Calculated properties

- Co2CuAuIn3Al3 (space group Pm): DFT-LDA electronic DOS in a window of about ±0.4 eV centered on the Fermi energy 0.383 states/eV per atom
- alpha-SnO: r²SCAN+D3(BJ) electronic DOS in a window of about ±0.4 eV centered on the Fermi energy 0.036 states/eV per atom